{"compound": "SnCrO2", "space_group": "P6_3/mmc", "method": "r²SCAN+rVV10", "remark": "doubtful", "electronic density of states near the Fermi level (within about 0.4 eV) [states/eV per atom]": 0.126}
{"compound": "ZnPd5Hf", "space_group": "P4/mmm", "system": "neutral vacant hafnium site, 28-site supercell, all Δμ = 0 relative to the elemental phases", "method": "HSE06", "remark": "doubtful: it includes the strain energy of another functional's geometry", "formation energy E_f [eV]": 5.8}